[r²SCAN] MnPd3Al4 (P4/mmm): occupation n_3d per Mn atom = 5.8, Mn 3d-band center vs. EF (occupied states) = -2.57 eV, occupation n_4d per Pd atom = 9.4, Pd 4d-band center vs. EF (occupied states) = -4.18 eV, occupation n_3p per Al atom = 2.3, Al 3p-band center vs. EF (occupied states) = -4.19 eV